Calculated properties

Cu4 Ni1 Sn1 (space group F-43m, No. 216)
functional: MS1
volume: 12.8 Å3/atom

Cu4 Fe1 S4 (space group I-42m, No. 121), at 4.5 GPa
functional: r2SCAN+rVV10
volume: 15.7 Å3/atom

Au1 Cu2 S4 Sb1 (space group I-42m, No. 121), -1% uniaxial strain along [001]
functional: PET-MAD-S 1.6 (machine-learned potential)
volume: 20.6 Å3/atom

Ba1 S1 Se3 Sr5 Te2 (space group Cm, No. 8), -1.6% uniaxial strain along [100]
functional: HSE06
volume: 33.0 Å3/atom

Ag2 Al8 Rh1 Ti1 (space group P422, No. 89)
functional: optB88-vdW
volume: 17.9 Å3/atom

Na2SnZrSeS3 (space group Pm)
functional: PBEsol
volume: 22.1 Å3/atom

MgZnRb2F6 (space group Fm-3m)
functional: vdW-DF3-opt1
volume: 13.5 Å3/atom

As1 B4 P2 Sb1 (space group P-4m2, No. 115), -1.5% uniaxial strain along [001]
functional: r2SCAN
volume: 13.5 Å3/atom